Formula	System	Theory	Remark	Cu 2p3/2 binding energy (referenced to the Fermi level, calibrated to one measured line) [eV]	Copper 2p3/2 core-electron binding energy shift (ΔCEBE) from the same level in the substrate [eV]	Initial-state contribution to the Cu 2p3/2 core-level shift relative to the substrate peak [eV]	Screening component of the substrate-referenced copper 2p3/2 binding-energy shift [eV]
bare (111)-oriented copper surface	surface Cu atom (bonded to 9 Cu, and to N of the adsorbate; 0.3 Å above the adsorbate-free surface's top heavy atom; one of 2 alike) beside intact adsorbed Ti(NMe2)4, adsorbed at a surface density of 0.67 × 10¹⁴ per cm²	r2SCAN ΔSCF on r2SCAN+rVV10 geometries	its lab check passed, but had no case like this	932.59	-0.22	-0.13	-0.09